Calculated properties

| formula | case | method | remark | atoms-in-molecules (AIM) charge of the reacting W atom at the transition state [e] | atoms-in-molecules (AIM) charge of the reacting Mo atom at the transition state [e] | atoms-in-molecules (AIM) charge of the reacting Cl atom at the transition state [e] |
|---|---|---|---|---|---|---|
| clean W(110) surface | reaction MoOCl4 → MoOCl3* + Cl* at a full inhibitor layer of trimethoxy(propyl)silane (bound by Si(nPr)(OMe)3 → SiC5H13O2* + CH2O* + ½ H2; 2.0 per nm²), less one molecule per cell,, slab cell with a surface area of 1.48 nm² | r²SCAN+rVV10 | an unconfirmed saddle; other bonds change too; the reference layer relaxed to a lower form | 0.35 | 1.12 | -0.62 |